Computed values

We ran HSE06@PBE on ZnSnO2 [P4mm] and found that its theoretical bandgap is 2.19 eV.